## amorphous InGaZnO4, In atom (bonded to 5 O at 2.06 to 2.28 Å), defect-free, quenched sample 2
r2SCAN with semicore states results
remark: such values missed their lab check, which had only other elements; a learned potential made the glass; the sign means little, as η is near 1
quadrupole coupling constant C_Q of ¹¹⁵In: 205 MHz